Compound & Symmetry & Case & Theory & Volume [Å³ per atom] \\
\hline
N2 O1 Ti2 & Iba2, No. 45 & - & r2SCAN & 10 \\
Dy5Tl3 & I4/mcm & no spin & r2SCAN & 28 \\